First-principles data

According to ωB97M-V//ωB97X-D3(BJ), the electron-induced dipolar dissociation of gaseous IrF2(NH2) into F⁻ and IrF(NH2)⁺ (remark: not checked against measurements) has a 0 K thermochemical threshold energy of 9.46 eV. At the CCSD(T)//ωB97X-D3(BJ) level, the gas-phase dissociative ionization e⁻ + Ca(OH) → Ca + OH⁺ + 2 e⁻ (remark: not checked against measurements) shows a 0 K thermochemical threshold energy of 16.98 eV. According to B2GP-PLYP-D3(BJ)//ωB97X-D3(BJ), the gas-phase dissociative ionization e⁻ + SiF(NMe2)3 → SiF(NMe2)2⁺ + NMe2 + 2 e⁻ (remark: not checked against measurements) has a 0 K thermochemical threshold energy of 10.09 eV. At the PBE0-D3(BJ)//ωB97X-D3(BJ) level, the dissociative attachment process e + RuCl3 → Cl⁻ + RuCl2 in the gas phase (remark: not checked against measurements) shows a 0 K thermochemical threshold energy of -1.08 eV.